DFT results

With rev-vdW-DF2 on r2SCAN+rVV10 geometries, we obtain for single Cr atom on suspended pristine single-layer h-BN, 6% biaxial tension applied (remark: the same calculation in r2SCAN+rVV10 missed its lab check) a binding energy (at its deepest site, against the free atom, positive if bound) of 0.33 eV and an energy relative to the free atom (at the transition state for passing through) of 3.32 eV.
Calculations on an In atom (with a share of the trapped electrons; neighbours O at 2.15, 2.15, 2.27 and 2.45 Å; nearest metal In at 2.97 Å; 3.25 Å from the defect) at interstitial H (charge -1; as a hydroxyl; nearest metals Ga at 2.4 Å, In at 2.6 Å, In at 2.7 Å, Ga at 2.7 Å and Ga at 2.9 Å) in amorphous InGaZnO4 of low density (5.53 g/cm³) with r2SCAN ΔSCF (remark: not checked against measurements; a learned potential made the glass; metals trap two of the electrons, and in HSE06 such forms are almost never as stable as charge +1; without the cell's charged background, about 0.2 eV higher per unit of positive charge) yield a core-level In 3d binding-energy shift (relative to its element's mean in the defect-free film) of -0.58 eV.
Calculations on anatase TiO2 with 2 La for Ti and 2 interstitial H in 8 formula units (lowest arrangement found, stress-free, space group P-1, the ideal anatase cell's axes a ≤ b, single domain at 0 K and fixed strain) with r2SCAN+rVV10 with PBEsol's Born charges and ε∞ (remark: this method missed its lab check; the anatase cell is partly reconstructed) yield a permittivity between fields of ±1 MV/cm (along b) of 25.9, a polarization induced by 1 MV/cm (along b) of 2.20 μC/cm² and an energy density stored at 1 MV/cm (along b) of 1.10 J/cm³.
With r2SCAN meta-GGA, we obtain for an In atom (neighbours O at 2.12, 2.21, 2.22, 2.23, 2.29 and 2.31 Å; nearest metal Zn at 3.06 Å; 3.09 Å from the defect) at interstitial H (charge 0; as H on metal; nearest metals Zn at 1.7 Å, In at 2.0 Å, Zn at 2.8 Å, Zn at 2.9 Å and Zn at 3.0 Å) in amorphous mixed oxide of indium, gallium and zinc in the atomic proportions 2:1:3 (remark: a learned potential made the glass; the structure isn't a minimum in HSE06; this form is never the stable one in HSE06) a net s spin on the atom (in its PAW sphere) of -0.001 electrons, a net p spin on the atom (in its PAW sphere) of -0.002 electrons and a net d spin on the atom (in its PAW sphere) of 0.000 electrons.
With RPBE//rev-vdW-DF2, we obtain for N(CH3)2 overlayer on NiAl(110) with both Al and Ni exposed (A = 0.94 nm²) (remark: not checked against measurements; the surface itself rearranges; at best metastable in rev-vdW-DF2; a forced packing, past saturation) a mean formation energy per adsorbate (7.5 per nm², against CH4(g), NH3(g) and H2(g)) of 4.54 eV.
Calculations on the O_i–Ge_Si pair in low quartz (SiO2) (charge -2, atom: Ge with 5 O at 1.79 to 1.86 Å, part of the defect) with r2SCAN ΔSCF (remark: such values missed their lab check) yield a core-level Ge 2p binding-energy shift (relative to Ge on Si's site at charge 0) of -3.25 eV, an initial-state part of the Ge 2p shift (relative to Ge on Si's site at charge 0) of -3.09 eV and a final-state (screening) part of the Ge 2p shift (relative to Ge on Si's site at charge 0) of -0.16 eV.
With HISS, we obtain for one added water molecule (whole or as two hydroxyls) in amorphous In-Zn oxide (In:Zn = 1:1) (at a site beside a void where it rests at charge 0 as two hydroxyls, with O bonded to Zn at 1.99 Å, Zn at 2.12 Å, Zn at 2.47 Å, and O bonded to Zn at 2.02 Å, In at 2.22 Å, Zn at 2.36 Å, Fermi level at the conduction band minimum, against water vapour) (remark: a learned potential made the glass; not checked against measurements, and a related check on crystals missed; without dispersion; one site in one model) a formation energy (charge 0) of -0.90 eV.
Calculations on the reaction MoOF4 → MoF4* + O* on bare Co(0001) (0.84 nm² cell) with RPBE//r2SCAN+rVV10 (remark: r2SCAN+rVV10 missed its lab check on barriers; a higher saddle may lie on the way; a lower path may exist; a structure isn't fully relaxed) yield a transition-state energy (relative to the separated reactants) of 1.13 eV.